[r2SCAN+U] Mn3OF5 (Cm): average Bader volume per Mn atom = 9.4 Å³, average Bader volume per O atom = 14.7 Å³, average Bader volume per F atom = 13.8 Å³